Relaxed structures from a DFT study of the etch step SOCl2(g) → Cl (on 1 Ni) + SOCl (on 2 Ni and 1 O), with the surface's Ni-O parted (SOCl2 breaking its S-Cl bond) on bare NiO(100)

They can include metastable forms and reference structures, such as a clean host or a free molecule. Learned potentials proposed many of the starting structures, and made any amorphous part.

A slab (Cl2Ni48O49S), relaxed in r2SCAN+rVV10 with the first 32 atoms held:
100
Lattice="11.7369 0 0 0 11.7369 0 0 0 22.5" pbc="T T F"
O 1.479 1.464 6
O 4.413 1.464 6
O 7.348 1.464 6
O 10.282 1.464 6
Ni 0.016 2.931 6.016
Ni 2.951 2.931 6.016
Ni 5.885 2.931 6.016
Ni 8.819 2.931 6.016
O 1.479 4.398 6
O 4.413 4.398 6
O 7.348 4.398 6
O 10.282 4.398 6
Ni 0.016 5.865 6.016
Ni 2.951 5.865 6.016
Ni 5.885 5.865 6.016
Ni 8.819 5.865 6.016
O 1.479 7.332 6
O 4.413 7.332 6
O 7.348 7.332 6
O 10.282 7.332 6
Ni 0.016 8.799 6.016
Ni 2.951 8.799 6.016
Ni 5.885 8.799 6.016
Ni 8.819 8.799 6.016
O 1.479 10.266 6
O 4.413 10.266 6
O 7.348 10.266 6
O 10.282 10.266 6
Ni 0.016 11.733 6.016
Ni 2.951 11.733 6.016
Ni 5.885 11.733 6.016
Ni 8.819 11.733 6.016
Ni 1.455 1.451 8.011
Ni 10.26 4.401 8.048
O 8.789 8.789 8.044
Ni 4.401 10.259 8.049
Ni 10.269 10.27 8.036
O 0.023 0.033 8.105
O 2.901 0.023 8.112
O 8.789 0.001 8.06
Ni 4.396 1.461 8.065
Ni 7.333 1.462 8.056
Ni 10.266 1.453 8.065
O 0.028 2.901 8.086
O 2.899 2.905 8.103
O 5.863 2.934 8.056
O 8.798 2.939 8.053
Ni 1.462 4.398 8.063
Ni 4.402 4.403 8.05
Ni 7.331 4.399 8.056
O 2.929 5.862 8.057
O 5.865 5.866 8.052
O 8.799 5.862 8.053
O 11.727 5.861 8.053
Ni 1.462 7.335 8.056
Ni 4.398 7.332 8.056
Ni 7.332 7.331 8.052
Ni 10.265 7.335 8.056
O 2.932 8.797 8.054
O 5.867 8.794 8.051
O 11.734 8.79 8.055
Ni 1.45 10.274 8.077
Ni 7.337 10.266 8.057
O 5.862 11.73 8.053
O 10.2 10.209 10.012
O 4.393 1.46 10.087
O 7.313 1.46 10.112
O 10.231 1.511 10.083
Ni 5.86 2.928 10.1
Ni 8.755 2.928 10.1
Ni 11.607 3.008 10.115
O 1.417 4.392 10.101
O 4.413 4.438 10.086
O 7.315 4.403 10.114
O 10.228 4.427 10.098
Ni 2.909 5.88 10.101
Ni 5.856 5.875 10.1
Ni 8.769 5.876 10.1
Ni 11.711 5.888 10.097
O 1.448 7.328 10.113
O 4.384 7.329 10.112
O 7.316 7.328 10.112
O 10.246 7.325 10.11
Ni 2.908 8.783 10.1
Ni 5.862 8.788 10.097
Ni 8.773 8.792 10.095
Ni 11.707 8.802 10.111
O 1.462 10.25 10.095
O 4.427 10.222 10.075
O 7.316 10.265 10.11
Ni 5.868 11.729 10.099
Ni 8.793 11.726 10.125
Ni 3.011 3.025 10.173
Ni 3.012 11.627 10.192
Ni 11.586 11.629 10.363
O 1.377 1.486 10.789
O 2.701 2.849 12.239
S 1.715 1.756 12.307
Cl 11.173 11.481 12.587
Cl 2.988 11.682 12.591

A slab (Cl2Ni48O49S, net moment 2 μB), relaxed in r2SCAN+rVV10 with the first 32 atoms held:
100
Lattice="11.7369 0 0 0 11.7369 0 0 0 22.5" pbc="T T F"
O 1.479 1.464 6
O 4.413 1.464 6
O 7.348 1.464 6
O 10.282 1.464 6
Ni 0.016 2.931 6.016
Ni 2.951 2.931 6.016
Ni 5.885 2.931 6.016
Ni 8.819 2.931 6.016
O 1.479 4.398 6
O 4.413 4.398 6
O 7.348 4.398 6
O 10.282 4.398 6
Ni 0.016 5.865 6.016
Ni 2.951 5.865 6.016
Ni 5.885 5.865 6.016
Ni 8.819 5.865 6.016
O 1.479 7.332 6
O 4.413 7.332 6
O 7.348 7.332 6
O 10.282 7.332 6
Ni 0.016 8.799 6.016
Ni 2.951 8.799 6.016
Ni 5.885 8.799 6.016
Ni 8.819 8.799 6.016
O 1.479 10.266 6
O 4.413 10.266 6
O 7.348 10.266 6
O 10.282 10.266 6
Ni 0.016 11.733 6.016
Ni 2.951 11.733 6.016
Ni 5.885 11.733 6.016
Ni 8.819 11.733 6.016
Ni 1.469 4.392 8.016
O 0.051 5.815 8.035
O 2.919 5.854 8.039
O 5.869 5.869 8.049
O 8.796 8.794 8.049
O 5.864 11.732 8.05
O 8.793 11.73 8.05
O 2.933 0.005 8.051
Ni 1.457 1.463 8.073
Ni 4.399 1.469 8.058
Ni 7.335 1.464 8.059
Ni 10.27 1.457 8.053
O 5.863 2.932 8.053
O 8.795 2.938 8.051
O 0.01 2.956 8.056
O 2.875 2.981 8.056
Ni 4.405 4.396 8.05
Ni 7.334 4.398 8.058
Ni 10.265 4.395 8.056
O 8.805 5.869 8.053
Ni 1.47 7.337 8.057
Ni 4.404 7.333 8.055
Ni 7.332 7.333 8.057
Ni 10.263 7.333 8.055
O 2.934 8.793 8.053
O 5.863 8.8 8.056
O 11.733 8.783 8.053
Ni 1.46 10.272 8.061
Ni 4.397 10.269 8.058
Ni 7.334 10.266 8.054
Ni 10.272 10.269 8.054
O 0 11.735 8.074
O 1.455 4.424 9.91
Ni 2.908 0 10.094
Ni 5.847 0.002 10.099
O 1.469 1.458 10.09
O 4.402 1.457 10.074
O 7.313 1.463 10.108
O 10.22 1.471 10.055
Ni 5.849 2.935 10.105
Ni 8.788 2.929 10.098
O 4.416 4.434 10.059
O 7.324 4.398 10.108
O 10.252 4.423 10.086
Ni 2.933 5.869 10.09
Ni 5.859 5.87 10.1
Ni 8.78 5.864 10.102
Ni 11.706 5.867 10.089
O 1.446 7.311 10.104
O 4.38 7.335 10.107
O 7.32 7.337 10.113
O 10.265 7.32 10.095
Ni 2.913 8.803 10.103
Ni 5.846 8.804 10.102
Ni 8.778 8.797 10.095
Ni 11.717 8.805 10.101
O 1.465 10.242 10.088
O 10.225 10.229 10.074
O 4.385 10.269 10.108
O 7.311 10.269 10.094
Ni 8.79 11.732 10.102
Ni 11.709 2.919 10.159
Ni 2.949 2.954 10.225
Ni 11.698 11.715 10.22
O 0.048 2.859 12.162
Cl 3.019 3.252 12.554
Cl 11.517 11.647 12.587
S 0.995 1.907 12.809

A slab (Cl2Ni48O49S, net moment 2 μB), relaxed in r2SCAN+rVV10 with the first 32 atoms held:
100
Lattice="11.7369 0 0 0 11.7369 0 0 0 22.5" pbc="T T F"
O 1.479 1.464 6
O 4.413 1.464 6
O 7.348 1.464 6
O 10.282 1.464 6
Ni 0.016 2.931 6.016
Ni 2.951 2.931 6.016
Ni 5.885 2.931 6.016
Ni 8.819 2.931 6.016
O 1.479 4.398 6
O 4.413 4.398 6
O 7.348 4.398 6
O 10.282 4.398 6
Ni 0.016 5.865 6.016
Ni 2.951 5.865 6.016
Ni 5.885 5.865 6.016
Ni 8.819 5.865 6.016
O 1.479 7.332 6
O 4.413 7.332 6
O 7.348 7.332 6
O 10.282 7.332 6
Ni 0.016 8.799 6.016
Ni 2.951 8.799 6.016
Ni 5.885 8.799 6.016
Ni 8.819 8.799 6.016
O 1.479 10.266 6
O 4.413 10.266 6
O 7.348 10.266 6
O 10.282 10.266 6
Ni 0.016 11.733 6.016
Ni 2.951 11.733 6.016
Ni 5.885 11.733 6.016
Ni 8.819 11.733 6.016
O 5.806 0.058 8.046
Ni 1.457 1.455 8.026
Ni 4.404 1.465 7.992
O 2.999 2.886 8.037
O 5.861 2.925 8.039
O 2.933 8.791 8.045
O 2.948 11.735 8.046
Ni 7.34 1.461 8.06
Ni 10.273 1.457 8.06
O 0.003 2.937 8.054
O 8.8 2.937 8.051
Ni 1.466 4.391 8.063
Ni 4.404 4.399 8.066
Ni 7.34 4.402 8.056
Ni 10.269 4.398 8.058
O 0.002 5.861 8.055
O 2.932 5.853 8.06
O 5.866 5.864 8.058
O 8.799 5.867 8.057
Ni 1.465 7.329 8.06
Ni 4.4 7.332 8.06
Ni 7.331 7.337 8.061
Ni 10.268 7.334 8.058
O 5.863 8.81 8.061
O 8.794 8.799 8.054
O 11.734 8.792 8.056
Ni 1.455 10.268 8.055
Ni 4.397 10.266 8.053
Ni 7.333 10.274 8.064
Ni 10.272 10.271 8.067
O 8.79 11.732 8.058
O 11.723 11.729 8.067
O 4.399 1.483 9.852
O 1.516 1.45 9.976
Ni 2.911 0.011 10.141
Ni 8.792 0.003 10.111
O 7.337 1.489 10.083
O 10.251 1.485 10.09
Ni 5.871 2.936 10.09
Ni 8.792 2.933 10.102
Ni 11.708 2.92 10.103
O 1.451 4.378 10.099
O 4.394 4.386 10.113
O 7.32 4.406 10.106
O 10.261 4.404 10.11
Ni 2.916 5.856 10.108
Ni 5.849 5.87 10.109
Ni 8.784 5.871 10.103
Ni 11.721 5.862 10.104
O 1.449 7.32 10.112
O 4.388 7.334 10.113
O 7.314 7.34 10.112
O 10.251 7.331 10.099
Ni 2.907 8.796 10.09
Ni 5.845 8.813 10.113
Ni 8.781 8.809 10.105
Ni 11.716 8.809 10.106
O 1.466 10.243 10.064
O 4.328 10.282 10.06
O 7.315 10.264 10.09
O 10.239 10.256 10.107
Ni 0.009 0.009 10.234
Ni 5.846 0.011 10.228
Ni 2.922 2.906 10.181
O 2.945 2.126 12.17
S 2.914 0.641 12.278
Cl 0.488 0.211 12.54
Cl 5.415 0.233 12.499

A slab (Cl2Ni48O49S), relaxed in r2SCAN+rVV10 with the first 32 atoms held:
100
Lattice="11.7369 0 0 0 11.7369 0 0 0 22.5" pbc="T T F"
O 1.479 1.464 6
O 4.413 1.464 6
O 7.348 1.464 6
O 10.282 1.464 6
Ni 0.016 2.931 6.016
Ni 2.951 2.931 6.016
Ni 5.885 2.931 6.016
Ni 8.819 2.931 6.016
O 1.479 4.398 6
O 4.413 4.398 6
O 7.348 4.398 6
O 10.282 4.398 6
Ni 0.016 5.865 6.016
Ni 2.951 5.865 6.016
Ni 5.885 5.865 6.016
Ni 8.819 5.865 6.016
O 1.479 7.332 6
O 4.413 7.332 6
O 7.348 7.332 6
O 10.282 7.332 6
Ni 0.016 8.799 6.016
Ni 2.951 8.799 6.016
Ni 5.885 8.799 6.016
Ni 8.819 8.799 6.016
O 1.479 10.266 6
O 4.413 10.266 6
O 7.348 10.266 6
O 10.282 10.266 6
Ni 0.016 11.733 6.016
Ni 2.951 11.733 6.016
Ni 5.885 11.733 6.016
Ni 8.819 11.733 6.016
O 8.816 0.02 8.037
Ni 10.276 1.462 8.016
O 8.835 2.889 8.035
O 5.872 5.867 8.049
O 11.728 5.867 8.049
O 8.793 8.798 8.049
Ni 10.269 10.263 8.047
O 11.695 0.039 8.057
Ni 1.469 1.468 8.075
Ni 4.394 1.469 8.062
Ni 7.327 1.462 8.058
O 2.925 2.922 8.075
O 5.878 2.928 8.055
O 11.704 2.903 8.055
Ni 1.473 4.392 8.053
Ni 4.394 4.394 8.056
Ni 7.329 4.398 8.055
Ni 10.272 4.401 8.053
O 2.932 5.872 8.05
O 8.795 5.86 8.051
Ni 1.463 7.332 8.058
Ni 4.398 7.332 8.054
Ni 7.333 7.332 8.057
Ni 10.267 7.332 8.057
O 2.931 8.8 8.05
O 5.867 8.801 8.053
O 11.734 8.801 8.052
Ni 1.463 10.273 8.058
Ni 4.398 10.268 8.058
Ni 7.33 10.265 8.055
O 2.927 11.734 8.053
O 5.873 11.733 8.053
O 10.237 1.467 9.911
Ni 2.917 0.001 10.099
O 1.463 1.449 10.093
O 4.412 1.445 10.091
O 7.342 1.465 10.107
Ni 5.842 2.931 10.105
Ni 8.779 2.94 10.087
O 1.439 4.43 10.053
O 4.418 4.428 10.074
O 7.328 4.388 10.099
O 10.227 4.4 10.079
Ni 2.912 5.861 10.101
Ni 5.851 5.868 10.096
Ni 8.784 5.866 10.1
Ni 11.716 5.862 10.099
O 1.449 7.336 10.107
O 4.382 7.338 10.089
O 7.312 7.332 10.113
O 10.252 7.328 10.109
Ni 2.908 8.8 10.098
Ni 5.845 8.8 10.101
Ni 8.778 8.791 10.097
Ni 11.713 8.8 10.102
O 10.217 10.242 10.054
O 1.458 10.254 10.079
O 4.384 10.262 10.108
O 7.318 10.271 10.104
Ni 5.848 11.732 10.101
Ni 8.781 11.719 10.089
Ni 11.733 2.943 10.161
Ni 2.938 2.957 10.231
Ni 11.704 11.71 10.216
O 0.053 2.865 12.161
Cl 3.017 3.139 12.599
Cl 11.413 11.65 12.552
S 0.993 1.912 12.815
